Simulation summary

1. LaCsSi4 (C2221, no. 20): PBE D(E) averaged from about 0.4 eV below to about 0.4 eV above EF 0.312 states/eV per atom
2. (100) PtIrSi2 surface (Pmn21, no. 31), 3.5 Å slab: vdW-DF-cx D(E) averaged from about 0.4 eV below to about 0.4 eV above EF 0.622 states/eV per atom
3. Pd4Zr3Si2 (P-62m, no. 189): PBEsol formation energy from the elements -0.9 eV atom⁻¹
4. PtMgO2 (R-3m, no. 166), Al dopant on a Pt site, 1-in-7 replacement: PBE length of lattice vector a 3.022 Å, c-axis length 18.01 Å, ⟨d⟩ from the doped site to its 2 NNs 1.738 Å, relative change in volume per atom 1.738 %
5. InGaSe2 (P-3m1): PBE+D3(BJ) volume 27 Å^3/atom
6. (11-20) ZnMgO2 surface (R3m, no. 160), 4.8 Å slab: PBEsol γ_surf 1.3 J/m²
7. (110) TaTiSi4 surface (C2/m, no. 12), 3.4 Å slab: r2SCAN D(E) averaged from about 0.2 eV below to about 0.2 eV above EF 0.647 states/eV per atom
8. Al4ScYN6 (Cm, no. 8), S dopant on a N site (next to 3 Al and 1 Sc), 1-in-18 replacement: r2SCAN energy of substitution 2.7 eV
9. ScIn2AlGa2N6 (Cm): PBE aggregate compressional wave velocity VP 6.614 km s⁻¹, isotropic aggregate VS 3.502 km s⁻¹, Debye temperature (elastic) 490.8 K
10. Ga4Al2N5P (P3m1), neutral Ga vacancy (site 2 of 4), 36-atom cell, from the pure elements: LDA (remark: doubtful: it includes the strain energy of another functional's geometry) formation enthalpy 4.5 eV
11. (11-20) NbTaN2 surface (P-6m2, no. 187), 8.9 Å slab: PET-OMAD-S (machine-learned potential) γ_surf 2.6 J/m²
12. Hf4ZrN5 (I4/mmm): optB86b-vdW formation energy from the elements -2.0 eV atom⁻¹
13. Sn6Ge5Si (P1, no. 1), neutral H interstitial defect, 24-site supercell, all Δμ = 0 relative to the elemental phases: PET-OMAD-S (machine-learned potential) formation enthalpy 0.8 eV
14. TiHfPb2O6 (P4/mmm, no. 123): r²SCAN+rVV10 volume 13 Å^3/atom
15. ZrNBr (zirconium nitride bromide), C dopant on a N site in a sheet, 1-in-8 replacement: LDA energy of substitution 4.7 eV
16. MoWTe4 (Pmma, no. 51), isolated sheet, 1 ML: optB88-vdW (remark: doubtful: it includes the strain energy of another functional's geometry) formation energy from the elements 0.0 eV atom⁻¹